{"formula": "tetragonal BeSe", "sg": "P4/nmm, tetragonal", "case": "Sb_Se defect, substitution level 1/16", "xc": "r²SCAN+D3(BJ)", "total magnetic moment per cell [μ_B]": 1, "maximum spin magnetic moment on a single atom [μ_B]": 0.200}
{"formula": "orthorhombic V₃C", "sg": "Cmcm, orthorhombic", "case": "O_C defect, substitution level 1/6", "xc": "HSE06", "substitution energy [eV]": -1.16}
{"formula": "tetragonal Ga₂Zn₂Sc", "sg": "I4/mmm, tetragonal", "case": "(100) facet, thickness t = 7.8 Å", "xc": "WC", "WF [eV]": 4.29}
{"formula": "tetragonal In₆Co₄Ca", "sg": "I4̄2m, tetragonal", "case": "(001) facet, thickness t = 9.5 Å", "xc": "r2SCAN", "average nearest-neighbor distance [Å]": 2.605, "film thickness measured between the outermost atomic centers [Å]": 9.155, "shortest interatomic distance [Å]": 2.313}
{"formula": "tetragonal CoFeTa₄", "sg": "I422, tetragonal", "case": "V_Co× defect, 24-atom supercell", "xc": "r2SCAN", "mean density of states in a window of roughly ±0.4 eV centred on EF [states/eV per atom]": 1.035}
{"formula": "orthorhombic In₂CrS₄", "sg": "Imma, orthorhombic", "xc": "r2SCAN", "net magnetic moment μ [μB/atom]": 0.54}
{"formula": "cubic Zn₂IrTi", "sg": "F4̄3m, cubic", "case": "(110) facet, thickness t = 10.8 Å", "xc": "PBEsol", "remark": "doubtful: the cell's symmetry or starting geometry may have kept it from a lower structure", "surface energy [J m-2]": 1.78}
{"formula": "orthorhombic Sr₃As₂", "sg": "Immm, orthorhombic", "xc": "LDA", "bulk modulus K [GPa]": 32}
{"formula": "Y8Ge5S", "sg": "I-4", "xc": "r2SCAN", "lattice parameter along the a axis [Å]": 8.738, "c lattice constant [Å]": 8.855}
{"formula": "tetragonal Al₂Zn₂Ca", "sg": "P4/nmm, tetragonal", "xc": "PBEsol", "bulk modulus K [GPa]": 65}
{"formula": "Rh3Ga", "sg": "Pmmn", "case": "(100) surface, 6.6 Å film", "xc": "SOGGA", "calculated band gap [eV]": 0.00}
{"formula": "tetragonal ScLa₄Mg₃", "sg": "P4/mmm, tetragonal", "case": "(110) facet, thickness t = 13.7 Å", "xc": "PET-OMat-S (machine-learned potential)", "surface energy [J m-2]": 0.67}